Simulation summary

formula  space group  functional  remark  result  expt.
manganous fluoride (MnF$_{2}$)  Pa-3  DFT-PBE  -  maximum local magnetic moment 4.20 μ_B; saturation magnetic polarisation J$_{s}$ 0.00 T; energy by which FM order is favored over the best competing order -41.2 meV per magnetic atom  MnF2 (rutile, P42/mnm): ordered moment = 5 μB (for Mn)
Cl6 K1 Ti2  P-31m  rev-vdW-DF2  the magnetic order is undecided  maximum local magnetic moment 1.10 μ_B; saturation magnetic polarisation J$_{s}$ 0.15 T; energy by which FM order is favored over the best competing order 0.0 meV per magnetic atom  -
TaCrCo2As2  I-42d  DFT-PBE  -  maximum local magnetic moment 2.80 μ_B; saturation magnetic polarisation J$_{s}$ 0.39 T; modulus of the electron spin polarization P(E$_{F}$) 100 %; energy by which FM order is favored over the best competing order 73 meV per magnetic atom  -
O4 Re1 Ru1  C2/m  DFT (r2SCAN)  -  maximum local magnetic moment 0.54 μ_B; saturation magnetic polarisation J$_{s}$ 0.14 T; modulus of the electron spin polarization P(E$_{F}$) 54 %; energy by which FM order is favored over the best competing order 13.1 meV per magnetic atom  -
B6 Co1 V2  P6/mmm  DFT (r2SCAN)  -  maximum local magnetic moment 1.53 μ_B; saturation magnetic polarisation J$_{s}$ 0.00 T; modulus of the electron spin polarization P(E$_{F}$) 0.0 %; energy by which FM order is favored over the best competing order -45 meV per magnetic atom  -
Co2 I2 Se1  I-4m2  r2SCAN+rVV10  -  maximum local magnetic moment 2.30 μ_B; saturation magnetic polarisation J$_{s}$ 0.00 T; energy by which FM order is favored over the best competing order -135 meV per magnetic atom  -
Ni6CuAl  P4/mmm  DFT (r2SCAN)  -  maximum local magnetic moment 0.62 μ_B; saturation magnetic polarisation J$_{s}$ 0.39 T; modulus of the electron spin polarization P(E$_{F}$) 50 %; energy by which FM order is favored over the best competing order 43 meV per magnetic atom  -
vanadium monoarsenide (VAs)  Cmcm  DFT (r2SCAN)  -  maximum local magnetic moment 1.56 μ_B; saturation magnetic polarisation J$_{s}$ 0.00 T; modulus of the electron spin polarization P(E$_{F}$) 0.0 %  -
Mn3 S2 Se1  Cmcm  DFT (r2SCAN)  -  maximum local magnetic moment 4.27 μ_B; saturation magnetic polarisation J$_{s}$ 0.00 T; energy by which FM order is favored over the best competing order -205 meV per magnetic atom  -
Cl4 Mn1 Ni1  Fdd2  DFT (r2SCAN)  -  maximum local magnetic moment 4.38 μ_B; saturation magnetic polarisation J$_{s}$ 0.00 T; energy by which FM order is favored over the best competing order -72 meV per magnetic atom  -
Co1 F6 Gd1  R-3  DFT (r2SCAN)  -  maximum local magnetic moment 6.85 μ_B; saturation magnetic polarisation J$_{s}$ 0.75 T; energy by which FM order is favored over the best competing order 2 meV per magnetic atom  -
Gd1 Ir1 Si1  Pnma  DFT (r2SCAN)  -  maximum local magnetic moment 7.08 μ_B; saturation magnetic polarisation J$_{s}$ 1.54 T; modulus of the electron spin polarization P(E$_{F}$) 14 %; energy by which FM order is favored over the best competing order 1 meV per magnetic atom  -
AlCr3N4  I4/mmm  DFT (r2SCAN)  -  maximum local magnetic moment 2.37 μ_B; saturation magnetic polarisation J$_{s}$ 0.00 T; energy by which FM order is favored over the best competing order -224 meV per magnetic atom  -
Co3 Li7 O10  P-1  r2SCAN+U  -  maximum local magnetic moment 1.50 μ_B; saturation magnetic polarisation J$_{s}$ 0.00 T; energy by which FM order is favored over the best competing order -2 meV per magnetic atom  -
Cr1 O3 Ti1  Cmmm  r2SCAN+U  -  maximum local magnetic moment 3.19 μ_B; saturation magnetic polarisation J$_{s}$ 0.00 T; energy by which FM order is favored over the best competing order -174.3 meV per magnetic atom  -
iron dioxide (FeO$_{2}$)  P4$_{2}$/mnm  DFT (r2SCAN)  -  maximum local magnetic moment 2.93 μ_B; saturation magnetic polarisation J$_{s}$ 0.00 T; energy by which FM order is favored over the best competing order -198 meV per magnetic atom  -